DFT results

HfVSi in Pnma
functional: r2SCAN meta-GGA
Im ε_inter at ħω = 3 eV: 17
Im ε_inter at ħω = 5 eV: 8.5